First-principles data

1. gaseous SbCl2(NiPr2), name: dichloro(diisopropylamido)antimony: r2SCAN-D4//ωB97X-D3(BJ) (remark: not checked against measurements; the ion is at best metastable) AIE 7.50 eV
2. gaseous NiPr2, name: diisopropylaminyl radical: ωB97M-V//ωB97X-D3(BJ) (remark: not checked against measurements) adiabatic ionisation energy to the rearranged cation 4.59 eV
3. gaseous ReI5, name: rhenium pentaiodide: CCSD(T)//ωB97X-D3(BJ) (remark: not checked against measurements; a ground state's spin is unsure) adiabatic ionisation energy to the rearranged cation 8.24 eV
4. gaseous Rh(iPr-amd)(C2H4), name: (N,N'-diisopropylacetamidinato)(ethylene)rhodium: B2GP-PLYP-D3(BJ)//ωB97X-D3(BJ) (remark: not checked against measurements) AIE 6.46 eV, E(neutral) − E(anion) with both at the neutral equilibrium geometry 0.29 eV, electron affinity E(optimized neutral) − E(optimized anion) 0.86 eV, negative-ion vertical detachment energy 1.79 eV